[DFT-HSE06] Ba2SrCaSeS3 [Pm] (remark: doubtful): electron band mass = 0.43 mₑ
[PET-OMat-S (machine-learned potential)] tetragonal Pt2MnSc [P4/mmm, #123], neutral vacant Sc site, 32-atom cell, from the pure elements: energy of formation = 3.04 eV
[SCAN+rVV10] Pb5S4Se [I4/m], (110) surface, 13.3 Å film: ionization potential = 4.80 eV
[DFT-HSE06] cubic GaInLa2 [Fm-3m, #225], (110) surface, 8.1 Å film: N(E) within ~0.2 eV of EF = 0.975 states/eV per atom
[SCAN0] tetragonal Hg6CdBeSe8 [P-42m, #111], neutral vacant Se site (next to 1 Be), 32-atom cell: calculated maximum bandgap in the neighbourhood of the Fermi energy = 2.029 eV, calculated energy of the lowest unoccupied state relative to the highest occupied state = 2.029 eV
[DFT-PBEsol] cubic BaB6 [Pm-3m, #221], (110) surface, 6.0 Å film (remark: doubtful): work function φ = 4.47 eV [lab value: BaB6 (Pm-3m): work function = 3.5 eV (effective Richardson value, thermionic emission)]
[DFT-HSE06] tetragonal Pd3RhCa4 [P4/mmm, #123], neutral Pd on the Rh site, 32-atom cell: N(E) within ~0.4 eV of EF = 0.316 states/eV per atom
[WC] HfPdSn [P63mc], Mo substituting for Hf, 1 in 12 (remark: doubtful: it includes the strain energy of another functional's geometry): ΔE_sub = 2.54 eV
[DFT-r2SCAN] tetragonal Ge3Si7 [I-4m2, #119], neutral vacant Si site (site 2 of 4), 50-atom cell: average nearest-neighbor outward relaxation at the defect site = -0.199 Å, maximum change in position of a host atom = 0.274 Å
[DFT-PBEsol] rhombohedral RhTeS2 [R-3m, #166], (11-20) surface, 7.1 Å film: surface energy = 0.74 J/m^2
[DFT-HSE06] tetragonal In5Ti4Sc [P4/mmm, #123], (110) surface, 8.5 Å film: calculated energy gap = 0.00 eV
[DFT-r2SCAN] Sr4BiTe2Br [I4/mmm], S substituting for Br, 1 in 4: a = 6.663 Å, lattice parameter c = 13.35 Å, mean dopant–neighbour distance over the 6 closest atoms = 3.142 Å, relative variation of the volume per atom = -1.364 %
[HSE06+D3(BJ)] monoclinic SnVSe4 [C2/m, #12], free-standing 2D crystal, 2 layers: total magnetic moment per atom = 0.20 μB per atom
[DFT-r2SCAN] monoclinic Zr3S2Se3Te [Cm, #8], free-standing 2D crystal, 2 layers: electron affinity (EA) = 5.15 eV
[DFT-r2SCAN] trigonal GaIn5As3Sb3 [P3m1, #156], neutral vacant In site (site 5 of 5), 36-atom cell: calculated energy of the lowest unoccupied state relative to the highest occupied state = 0.000 eV
[DFT-HSE06] tetragonal SrTe2 [I4/mcm, #140], (100) surface, 6.9 Å film: calculated energy gap = 2.06 eV
[r2SCAN+D3(BJ)] rhombohedral Ag3Na2KP2 [R-3m, #166], neutral vacant K site, 32-atom cell: calculated maximum bandgap in the neighbourhood of the Fermi energy = 0.948 eV, calculated energy of the lowest unoccupied state relative to the highest occupied state = 0.000 eV
[DFT-r2SCAN] monoclinic Ag7Au4Sb [C2/m, #12]: a = 9.292 Å, b-axis length = 4.166 Å, lattice parameter c = 11.87 Å
[DFT-PBEsol] orthorhombic Ga8NiLa2 [Cmmm, #65]: a = 6.108 Å, b-axis length = 6.119 Å, lattice parameter c = 11.35 Å
[r2SCAN+D3(BJ)] 4Hb-TaSe2 [P63/mmc], Na substituting for Ta (site 2 of 2), 6.25% Na: a = 3.486 Å, lattice parameter c = 25.17 Å, mean dopant–neighbour distance over the 6 closest atoms = 2.731 Å, relative variation of the volume per atom = 0.872 %
[DFT-HSE06] tetragonal Sc3SiN [P4/mbm, #127] (remark: doubtful: it includes the strain energy of another functional's geometry): E_form = -1.21 eV atom⁻¹
[TPSS] NiAs-type ScTe [P63/mmc, #194]: N(E) within ~0.4 eV of EF = 0.801 states/eV per atom
[DFT-HSE06] hexagonal RhHfAs [P-62m, #189], (10-10) surface, 5.7 Å film: calculated energy gap = 0.00 eV
[DFT-HSE06] tetragonal UAgLiF8 [I-4m2, #119]: atomic volume = 15.4 Å3/atom
[vdW-DF3-opt2] tetragonal Al3ZnNi4 [P4/mmm, #123]: N(E) within ~0.4 eV of EF = 0.465 states/eV per atom
[DFT-PBEsol] Cu2B2SSe3 [C2], As substituting for S, 1 in 4: ΔE_sub = 1.52 eV
[DFT-PBEsol] orthorhombic Ti5Zr2HfN4 [Pmm2, #25], substitutional Nb impurity at the Ti site (site 4 of 4), 1 in 15: N(E) within ~0.4 eV of EF = 0.517 states/eV per atom
[r2SCAN+rVV10] hexagonal MoWSeTe3 [P-6m2, #187], substitutional vanadium impurity at the W site (next to 6 Te), 1 in 6: ΔE_sub = -0.57 eV
[DFT-r2SCAN] CsO3Cl [R3m], S substituting for Cl, 1 in 7: net μ_spin per cell = 1 Bohr magnetons, highest spin moment of any atom = 0.223 Bohr magnetons
[DFT-HSE06] orthorhombic Al5NP3As [Imm2, #44], (010) surface, 3.8 Å film: calculated minimum direct energy gap = 2.233 eV
[TASK] hexagonal ZrS2 [P63mc, #186], substitutional As impurity at the S site (site 1 of 2), 1 in 16: calculated maximum bandgap in the neighbourhood of the Fermi energy = 0.843 eV, calculated energy of the lowest unoccupied state relative to the highest occupied state = 0.000 eV [lab value: undoped ZrS2 (phase not stated): band gap = 1.7 eV (bulk)]
[DFT-HSE06] hexagonal GaZn2Rh [P63/mmc, #194], (0001) surface, 15.8 Å film: work function φ = 4.11 eV